Calculations on thermal ALD of Rh on Rh(111) using Rh(C2H4)2(acac) and (CH3)3CNH2 (doses: 10 Pa for 2 s then 100 Pa for 10 s, with 5 s purges, acac: acetylacetonate) with a mean-field microkinetic model on RPBE//rev-vdW-DF2 (worse than guessing on published processes) (remark: this model missed its lab check; the model has no sink for the precursor's carbon, so any that stays limits growth; no growth of Rh, with solid C favoured; that may be false, as this functional puts deposition too far uphill) yield a net Rh growth per cycle (400 °C) of 0.00 atoms/nm².